Calculated properties

| crystal | symmetry | system | functional | result | measured |
|---|---|---|---|---|---|
| tetragonal AuOs2Y3 | P4/mmm | - | GGA-PBEsol | ρ_calc 11.60 g/cm^3; mean distance to the closest neighbouring atom 2.926 angstrom; lattice parameter a 3.376 angstrom; length of lattice vector c 10.61 angstrom; average Os-site bond length (8 nearest neighbors) 2.917 angstrom | - |
| monoclinic SnMg8Si3O16 | Pm | - | r²SCAN | ρ_calc 3.633 g/cm^3; mean distance to the closest neighbouring atom 1.804 angstrom; lattice parameter a 4.863 angstrom; unit-cell edge length b 5.997 angstrom; length of lattice vector c 10.24 angstrom; lattice angle β of the conventional cell 90.14 ° | - |
| orthorhombic ordered AlP0.5Sb0.5 | Ama2 | - | HSE06 | ρ_calc 3.495 g/cm^3; mean distance to the closest neighbouring atom 2.442 angstrom; lattice parameter a 8.225 angstrom; unit-cell edge length b 8.240 angstrom; length of lattice vector c 11.59 angstrom | - |
| monoclinic AlScY6N8 | P2/m | - | r²SCAN | ρ_calc 5.519 g/cm^3; mean distance to the closest neighbouring atom 2.355 angstrom; lattice parameter a 5.857 angstrom; unit-cell edge length b 3.364 angstrom; length of lattice vector c 11.12 angstrom; lattice angle β of the conventional cell 99.80 ° | - |
| cubic WC | P213 | - | r²SCAN | ρ_calc 15.33 g/cm^3; mean distance to the closest neighbouring atom 2.202 angstrom; lattice parameter a 4.394 angstrom; shortest distance between tungsten and a neighbouring atom 2.202 angstrom | WC (P-6m2): density = 15.8 g/cm³ (297 K, approximate) |
| orthorhombic Ni3CuIr4 | Amm2 | - | r²SCAN | ρ_calc 16.44 g/cm^3; mean distance to the closest neighbouring atom 2.566 angstrom | - |
| rhombohedral Cr6Zr7 | R-3m | - | r²SCAN | ρ_calc 7.096 g/cm^3; mean distance to the closest neighbouring atom 2.668 angstrom; lattice parameter a 5.062 angstrom; length of lattice vector c 30.07 angstrom; mean first-shell distance ⟨R⟩ for the Zr site 3.052 angstrom | - |
| monoclinic Y3LaSi4 | Cm | 44% unlike-species pairs, Cm ordering | r²SCAN | ρ_calc 4.711 g/cm^3; mean distance to the closest neighbouring atom 2.736 angstrom; lattice parameter a 8.753 angstrom; unit-cell edge length b 12.86 angstrom; length of lattice vector c 6.858 angstrom; lattice angle β of the conventional cell 108.9 ° | - |